Computed values

cubic palladium bismuth arsenide (PdBiAs) (space group P213, No. 198)
functional: PET-MAD-S 1.6 (machine-learned potential)
lowest zone-center optical phonon frequency (negative if imaginary): 48.52 1/cm

orthorhombic Sc-Ta-Ru compound ScTa2Ru (space group Immm, No. 71)
functional: PET-OMat-S (machine-learned potential)
lowest zone-center optical phonon frequency (negative if imaginary): 130.1 1/cm

triclinic Mg-Rh-Ga compound Mg5Rh4Ga2 (space group P-1, No. 2)
functional: PET-OMat-S (machine-learned potential)
lowest zone-center optical phonon frequency (negative if imaginary): 28.37 1/cm

Au2GeBi2 (space group P-1)
functional: SevenNet-l3i5 (machine-learned potential)
lowest zone-center optical phonon frequency (negative if imaginary): 13.24 1/cm

monoclinic mercury zinc sulfide (HgZn2S3) (space group P21, No. 4)
functional: PET-OMat-S (machine-learned potential)
lowest zone-center optical phonon frequency (negative if imaginary): 20.78 1/cm

CsNaPo (space group P4/nmm)
functional: PET-MAD-S 1.6 (machine-learned potential)
lowest zone-center optical phonon frequency (negative if imaginary): 39.22 1/cm

rhombohedral Ta-Co-Au compound Ta2Co3Au2 (space group R-3m, No. 166)
functional: EAM (force field)
lowest zone-center optical phonon frequency (negative if imaginary): 51.64 1/cm

trigonal C4MoSiW2 (space group P3m1, No. 156)
functional: DFT (PBEsol)
lowest zone-center optical phonon frequency (negative if imaginary): 36.64 1/cm

orthorhombic tantalum niobium germanide (TaNb2Ge6) (space group C222, No. 21)
functional: MACE-MPA-0 (machine-learned potential)
lowest zone-center optical phonon frequency (negative if imaginary): 106.2 1/cm

tetragonal silver copper aluminum selenide (AgCuAl2Se4) (space group I-42m, No. 121)
functional: PET-OMat-S (machine-learned potential)
lowest zone-center optical phonon frequency (negative if imaginary): 48.10 1/cm

orthorhombic Ta-W-Mo compound TaWMo4 (space group Cmmm, No. 65)
functional: EAM (force field)
lowest zone-center optical phonon frequency (negative if imaginary): 133.3 1/cm

Cu2HgGeSSe3 (space group Cm)
functional: DFT (PBEsol)
lowest zone-center optical phonon frequency (negative if imaginary): 36.07 1/cm